Calculated properties

PbCdOCl₂ (010) surface (space group P2₁/c), thickness t = 6.0 Å by PBEsol => valence band maximum below the vacuum level 6.94 eV
Y₄Ga₂O (100) surface (space group I4/mmm), thickness t = 4.5 Å by r²SCAN => valence band maximum below the vacuum level 2.65 eV
Li2MnBr2Cl2 (space group Pmm2) by r²SCAN => G_H 14.32 GPa, E_Hill 35.89 GPa, highest spin magnetic moment among all atomic sites 4.566 μB, VRH Poisson's ratio 0.253, v_L (polycrystal) 3.648 km/s, S-wave velocity of the polycrystalline material 2.097 km/s
TiNi₆Ge (space group P4/mmm) by optB88-vdW => mean density of states in a window of roughly ±0.4 eV centred on E_F 0.576 states/eV per atom
HfZr₂S₃Te₃ (space group P1), P-on-S substitution (next to 2 Hf and 1 Zr), 1 in every 12 substituted by HSE06+D3(BJ) => mean density of states in a window of roughly ±0.4 eV centred on E_F 0.106 states/eV per atom
Pt8Sn (space group I4/mmm) by SevenNet-l3i5 (machine-learned potential) => lowest ω_opt(Γ) (< 0 if imaginary) 61.12 cm-1
Sc₅As₄Se (space group C2/m), Bi-on-As substitution (site 2 of 2), 1 in every 12 substituted by HSE06 => substitution energy 2.05 eV
NbWMo₃ (100) surface (space group I4mm), thickness t = 11.1 Å by HSE06 (remark: doubtful: it includes the strain energy of another functional's geometry) => surface energy γ 3.85 J m-2
Ca₅Ir₃S₉O₃ (space group P6̄2m) by r²SCAN (remark: doubtful: the cell and its end members may not have kept one structure) => alloy formation enthalpy from the P6̄2m parent compounds Ca₅Ir₃O₁₂ and Ca₅Ir₃S₁₂ 180.0 meV per atom
AgCuCdSiS₄ (space group I4̄), Cl-on-S substitution, 1 in every 16 substituted by HSE06 => calculated largest eigenvalue gap in the neighborhood of the Fermi level 1.846 eV, calculated energy gap between occupied and unoccupied states 0.000 eV
Nb8Fe (space group Fmmm), (001) surface, 6.8 Å film by PBEsol => mean nearest-neighbour (NN) spacing 2.693 Å, vertical distance between the film's topmost and bottommost nuclei 4.460 Å, minimum distance between any two atoms 2.679 Å
SrNbO₃ (space group R3̄c), neutral Sr vacancy, 40 atoms per supercell by HSE06 (remark: doubtful) => mean density of states in a window of roughly ±0.4 eV centred on E_F 0.205 states/eV per atom
TaSSe, neutral Se vacancy in a sheet, 36-atom cell, from the pure elements by optB88-vdW (remark: doubtful: it includes the strain energy of another functional's geometry) => E_f 1.47 eV
YZnIn₂ (space group P4/mmm) by r²SCAN => lattice constant a 4.467 Å, c lattice constant 4.489 Å
CaPtGe (space group P6̄2m) by r²SCAN => ΔH_f -0.88 eV per atom
VPd₅Au₂ (100) surface (space group I4/mmm), thickness t = 9.8 Å by PBEsol => mean nearest-neighbour (NN) spacing 2.636 Å, vertical distance between the film's topmost and bottommost nuclei 8.034 Å, minimum distance between any two atoms 2.490 Å
Ti₂GaC MAX phase (space group P6₃/mmc), vanadium-on-Ga substitution, 1 in every 8 substituted by r²SCAN => substitution energy 2.01 eV
α-CTa₂ (112̄0) surface, thickness t = 7.7 Å by PBEsol => surface energy γ 3.80 J m-2
Mg2Zn6S7Se (space group Cm), neutral Mg vacancy (site 2 of 2), 32-atom cell by LDA (remark: doubtful: the moment doesn't fit the electron count, so bands are partly filled on this k-mesh) => M_tot per cell 1.723 μB, highest spin magnetic moment among all atomic sites 0.483 μB
Sr2Cu4GeAs3 (space group P-4m2), neutral Ge-on-As antisite (5-fold site), 30-atom cell by r²SCAN => mean density of states in a window of roughly ±0.4 eV centred on E_F 0.314 states/eV per atom
Pd₄Au₅ (110) surface (space group I4/mmm), thickness t = 12.0 Å by EAM (force field) => surface energy γ 1.24 J m-2
Ta₃NbP₄ (space group Pmm2), neutral P vacancy (site 3 of 4), 32-atom host supercell, chemical potentials taken from the elemental phases by PBEsol => E_f 4.58 eV
K₂NiO₂ (space group I4/mmm) by r²SCAN => highest spin magnetic moment among all atomic sites 1.326 μB
SrGa₂S₄ (space group I422) by MS1 => harmonic mean of the directional hole effective masses 0.920 m₀